Computed values

[r²SCAN] OSc2Zr (130) surface [Cmmm]: work function = 3.9 eV
[r2SCAN+U+rVV10] O4TiV2 (311) surface [Fd-3m]: surface energy = 1.8 J/m²
[r2SCAN+rVV10] hexagonal potassium bismuthide (10-10) surface [P63/mmc] (remark: may be polar): surface energy = 0.4 J/m²
[HSE06+D3] AsInTeZn [Cc]: calculated band gap = 1.4 eV